First-principles data

compound  symmetry  system  theory  remark  result
wurtzite GaN  P63mc  Mn on Ga's site next to Zn on Ga's site, charge 0, spin 3/2, about Cs symmetry, nucleus: Ga with 4 N at 1.94 to 1.95 Å, 3.22 Å from the atom with the most spin, mean of 2 alike  r²SCAN on HSE06 geometries  the isotropic part lacks core polarization; in a test radical the isotropic part was over 25% off the all-electron value  isotropic ⁶⁹Ga hyperfine coupling a 22.2 MHz; axial ⁶⁹Ga hyperfine coupling b (A∥ = a + 2b) 1.71 MHz
monoclinic HfO$_{2}$  No. 14  pair made of an Y-on-Hf substitution and a vacancy on the O sublattice (YHf–VO), on the O site with 3 Hf neighbours at a mean 2.08 Å, net spin 0 μB at charge +1 and 1 μB at charge 0, in a metastable form at charge 0  HSE  from an extrapolated curve; such barriers missed their lab check, and real ones can be far lower  classical capture barrier from the configuration-coordinate curves (electron capture at charge +1) 0.05 eV
cubic CdTe  No. 216  hydrogen interstitial at the Te-core 30-degree Shockley partial, Burgers vector 1/6⟨112⟩, line along ⟨110⟩, glide plane (111), lowest core structure found, one defect per 18.5 Å of line  r²SCAN  this method missed its lab check in Si; includes the potential of a charged line, which depends on the cell  binding energy to the dislocation (positive if they attract, Fermi level 0.51 eV above the valence band) 1.18 eV; binding energy to the dislocation (positive if they attract, Fermi level 1.12 eV above the valence band) 0.97 eV
clean cubic TaN(100) in a distorted geometry  -  Ta atom (bonded to 5 Cl, and to N and 2 Ta of the surface) of intact adsorbed TaCl5, coverage 0.65 per nm²  PBEsol ΔSCF on r²SCAN+rVV10 geometries  its lab check passed, but had no case like this; the thin slab distorts; the surface is metastable, as it has a lower form; the slab is probably too thin, so it may be 0.4 eV off; its calibration, in a metal, may not carry over; less sure for a transition metal in a compound  core-level Ta 4f7/2 binding energy (from the Fermi level, calibrated to one measured line) 23.58 eV
amorphous In-Zn-O with In:Zn = 1:3  -  O atom (bonded to 4 Zn; 3.04 Å from the defect) at an O vacancy with one H 3.0 Å away (charge -1; as H on metal; the missing O was bonded to 1 In and 3 Zn; the metals nearest to the vacant site are Zn at 1.4 Å, Zn at 1.5 Å, In at 2.1 Å, Zn at 2.5 Å and Zn at 3.2 Å)  HSE06 on r²SCAN geometries  such values missed their lab check; a learned potential made the glass; it may ionize in a larger cell; metals trap two of the electrons, and in HSE06 such forms are almost never as stable as charge +1  quadrupole coupling C_Q of ¹⁷O -2.42 MHz
first intermediate species in the mechanism by which OH⁻ splits the Si–Ge linkage of Si(GeH$_{3}$)(SiH$_{3}$)(OH)–GeH$_{3}$ (a molecular cluster model of SiGe) in water  -  3 further explicit waters, etchant at 1 mol/L, associative path; at this point: adduct  B3LYP-D4/C-PCM  -  Si-Ge distance (bond to the leaving group) 2.627 Å
aqueous conversion of [Ce(C2H6O7P2)(OH)(H2O)5]⁺ (dodecahedral, singlet, ligand bound by 2 phosphoryl O, protonated at alcohol O and phosphoryl O ×2) to [Ce(C2H6O7P2)(OH)(H2O)4]⁺ (capped trigonal prismatic, singlet, ligand bound by 2 phosphoryl O, protonated at alcohol O and phosphoryl O ×2)  -  balanced by liquid water; ligand, in any protonation state: 1-hydroxyethane-1,1-diphosphonate  PBE0-D3(BJ)/SMD//B3LYP-D4 with no outer waters  not checked against measurements  standard Gibbs energy change at 25 °C 4.3 kJ/mol
H transfer to the surface (SiH$_{4}$* → SiH$_{3}$* + H*) on the Si-terminated (112) slab of tetragonal MoSi$_{2}$ with a preadsorbed F layer of 16.9 atoms nm⁻²  -  1.24 nm² cell  optB88-vdW//rev-vdW-DF2  the same calculation in rev-vdW-DF2 missed its lab check on clean surfaces' barriers; the layer has a lower arrangement that the search missed; the surface itself rearranges; the layer rearranges into a higher form than its reference, and a lower one may exist; may include a further rebuilding of the surface  energy of the transition state relative to the gas-phase reactant 1.41 eV; energy of the transition state less that on the clean surface, both relative to the gas 1.13 eV
MgO  -  pair made of a B-on-Mg substitution and a Sc-on-Mg substitution (BMg–ScMg), charge -1, spin 1/2, about Cs symmetry, nucleus: O with 5 Mg at 2.05 to 2.21 Å and 1 Sc at 2.13 Å, 2.96 Å from the atom with the most spin  HSE  -  net p spin on the atom (in its PAW sphere) 0.017 electrons
TaH$_{3}$(CH$_{3}$O)$_{2}$ + AlH$_{3}$ → TaH$_{4}$(CH$_{3}$O) + AlH$_{2}$(CH$_{3}$O) (gas-phase ligand exchange)  -  -  PW6B95-D3(BJ)//ωB97X-D3(BJ)  not checked against measurements  reaction enthalpy at 298 K 72.9 kJ/mol
CH$_{2}$CHCH$_{2}$ on the (211) surface of iridium precovered with 7.3 CO species per nm²  -  1.09 nm² cell  rev-vdW-DF2  the layer rearranges into a higher form than its reference, and a lower one may exist; the layer has a lower arrangement that the search missed  shortest bond from adsorbate C to surface Ir 2.12 Å; longest C-H bond length within the adsorbate 1.10 Å; longest C-C bond length within the adsorbate 1.46 Å
H at an O vacancy site in amorphous In Al oxide with In and Al in the atomic ratio 2:1  -  charge +1, with H bonded to In at 1.89 Å, In at 2.01 Å, and 2.50 Å from the nearest O  r²SCAN  a learned potential made the glass; this method's wavenumbers just missed their lab check  highest harmonic wavenumber of H 1359 cm-1; Bader charge of H -0.47 e
O-vacancy–2H complex near the interface of an Al$_{2}$O$_{3}$ overlayer on In$_{0.5}$Ga$_{0.5}$As(110)  -  0.3 Å into the amorphous Al2O3 from interface 1, the upper (110) face of In0.5Ga0.5As against Al2O3  HSE  one site in one model; one charge is only metastable; this method missed its lab check  transition level above valence band of In0.5Ga0.5As (+1/0) -0.08 eV
(101) face of alpha-cristobalite SiO$_{2}$ with 2.4 O-bound trimethylsilyl groups and 2.4 OH groups per square nanometre  -  C atom (in a molecule with no bond to the surface; bonded to 2 H and 2 C; one of 2 alike) of intact adsorbed 3-hexyne, coverage 0.61 per nm²  HSE06 ΔSCF on r²SCAN+rVV10 geometries  not checked against measurements; one of several forms of this termination; at best metastable, as a reacted form is lower  core-level C 1s binding-energy shift (relative to C bonded to 2 H and 2 C in gaseous hexyne) -0.66 eV
amorphous In-Ga-Zn oxide (In:Ga:Zn = 2:3:1)  -  Ga atom (bonded to 4 O; 2.38 Å from the defect) at an O vacancy holding one H (charge +1; as H on metal; the missing O was bonded to 1 In, 2 Ga and 1 Zn; nearest metals Ga at 2.0 Å, Zn at 2.1 Å, In at 2.3 Å, Ga at 2.4 Å and Ga at 3.4 Å)  HSE06 on r²SCAN geometries  such values missed their lab check; a learned potential made the glass; includes a lasting rearrangement of the glass  quadrupole coupling C_Q of ⁷¹Ga -17.4 MHz
H abstraction from CH$_{3}$OH* forming CH$_{2}$OH* and H* on Ru(10-15) functionalized with 1.8 acac per nm²  -  1.69 nm² cell, acac: acetylacetonate  optB88-vdW//rev-vdW-DF2  the same calculation in rev-vdW-DF2 missed its lab check on clean surfaces' barriers; any barrier to entering the layer is left out  energy of the transition state relative to the gas-phase reactant -0.46 eV